| crystal | system | theory | remark | imposed in-plane lattice strain via the basal cell edge (+ = tensile) [%] | in-plane film strain due to the mismatch in c (positive if tensile) [%] |
|---|---|---|---|---|---|
| rutile TiO2 supercell (8 formula units) containing 1 oxygen vacancy and 2 Y substituting for Ti | (110) layer lattice-matched by strain to IrO2, lowest in energy of the arrangements tried, Cm space group | r2SCAN+rVV10 | not checked against measurements; the rutile cell may be better seen as another phase, as it has trigonal-prismatic sites; the rutile cell is partly reconstructed; for one orientation of the dopants; the film keeps a shear from its dopants' order | -5.57 | 0.77 |
| rutile TiO2 supercell (8 formula units) containing 1 oxygen vacancy and 2 Sc substituting for Ti | lowest arrangement found, (110) film clamped to the lattice of RuO2, space group Imm2 | PBEsol | not checked against measurements; for one orientation of the dopants; the film keeps a shear from its dopants' order | -3.88 | 1.66 |